First-principles data

With PET-OMAD-S (machine-learned potential), we obtain for Al5N2P3 (R3m, No. 160) (-1.6% [11-20] uniaxial strain) a lowest zone-centre optic mode frequency (negative when imaginary) of 66.01 cm⁻¹. Calculations on Y2PtAl3 intermetallic (R-3m, No. 166) with GGA-PBEsol yield a ΔEf of -0.82 eV per atom.